According to DFT (PBEsol), orthorhombic Ru2Ni2LaBaGe4 (C222) (remark: without LO-TO splitting) has a top optical phonon of 284 cm-1.

At the DFT-LDA level, orthorhombic ScSbO4 (Cmmm) (remark: without LO-TO splitting) shows a top optical phonon of 767 cm-1.

At the r2SCAN meta-GGA level, tetragonal Hf2CaSrN4 (P4mm) ((001)-plane biaxial strain: +1.6%, cell clamped out of plane) (remark: without LO-TO splitting) shows a top optical phonon of 744 cm-1.

According to MACE-MPA-0 (machine-learned potential), orthorhombic AuBa2O3 (Immm) (remark: without LO-TO splitting) has a top optical phonon of 391 cm-1.